r²SCAN+rVV10 run on bare (10-10) face of GaN, surface N atom (bonded to 3 Ga, and to Mo of the adsorbate; 0.1 Å above the adsorbate-free surface's top heavy atom; one of 2 alike) beside the adsorbed product of the step MoO2Cl2 → MoO2Cl* + Cl*, 1.01 nm⁻² coverage (remark: the product may have lower forms) finished: shortest N-Ga bond distance = 1.89 angstrom, length of the longest nitrogen–gallium bond = 2.02 angstrom, length of the N-Mo bond to the adsorbed species = 2.31 angstrom